Computed values

At the r2SCAN level, BaSrPBr [R3m] shows an electron effective mass of 0.64 m_e.
According to rev-vdW-DF2, Ca3BN3 [P4/mmm] has a heat of formation of -1.3 eV atom⁻¹.
According to HSE06+BSE, CdAlNO [Pmc21] (at the lattice parameters of ZnAlNO) has a refractive index at 589 nm including excitonic effects of 2.248.
At the rVV10 level, Hf2SnS6 [P-3m1] (pressure: 1.5 GPa) shows an average volume per atom of 22 Å³ per atom.